Ga5N3As2 (R3m), -2% (10-10) biaxial strain by DFT-r2SCAN (remark: without LO-TO splitting) → highest Γ-point phonon frequency 666 cm^-1
LaCo2In2B (P4/mmm) by DFT-r2SCAN → lowest optical-branch frequency at the BZ center (negative for an imaginary mode) 90.12 cm^-1
ordered Si0.75Ge0.25TeI (P1) by r2SCAN+D3(BJ) → hole effective mass (harmonic mean over directions) 0.459 m_0, highest Γ-point phonon frequency of the simulation cell 483.5 cm^-1, alloy formation enthalpy from the C2/m parent compounds SiTeI and GeTeI 0.757 meV atom⁻¹
BeHF (I212121) by r2SCAN+D3(BJ) (remark: without LO-TO splitting) → highest Γ-point phonon frequency 2059 cm^-1
Ba2PdH4 (I4/mmm) by MACE-MPA-0 (machine-learned potential) → V/N 18.0 Å3/atom
ZrTiGe (P4/nmm) by HISS → calculated bandgap 0.00 eV
KTaN2 (I-42d) by PET-MAD-S 1.6+D3(BJ) (machine-learned potential) → B0 56 GPa
CsBaSrO6I (R3) by DFT-r2SCAN → elastic stiffness constant C44 17.06 GPa, highest Γ-point phonon frequency of the simulation cell 695.7 cm^-1, alloy formation enthalpy from the R3 parent compounds CsSr2O6I and CsBa2O6I -0.269 meV atom⁻¹, Hill-averaged Poisson ratio 0.307, aggregate compressional wave velocity VP 4.067 km s⁻¹, isotropic aggregate VS 2.146 km s⁻¹
SrSnO3 (R-3c) by DFT-r2SCAN (remark: without LO-TO splitting) → highest Γ-point phonon frequency 767 cm^-1
BaMg2As2 (Fddd) by DFT-PBEsol → ΔE relative to I4/mmm 41.26 meV atom⁻¹
InAl3P4 (Pmm2) by DFT-r2SCAN → ⟨ε∞⟩ 7.828, direction-averaged n(0) 2.798
rock salt PbSe (Fm-3m), -0.5% (110) biaxial strain by DFT-HSE06 → calculated lowest direct bandgap 0.682 eV; vs expt.: unstrained PbSe (rocksalt, Fm-3m): smallest direct gap 0.29 eV (300 K, direct)
CaIn2SnO6 (R3) by v2-sregTM → calculated lowest direct bandgap 2.147 eV
Ga4BSb5 (R3m), lattice fixed to that of Al4BSb5 by DFT-PBEsol (remark: without LO-TO splitting) → highest Γ-point phonon frequency 522 cm^-1
YZn2Si2 (C2/m), lattice fixed to that of YAl2Si2 by HSE03 → calculated bandgap 0.00 eV
antiperovskite Sc3TlC by LAK → V/N 19.3 Å3/atom